Calculated properties

r2SCAN meta-GGA run on Ti4LiO5 in I4/m finished: average volume per atom = 9.2 Å³/atom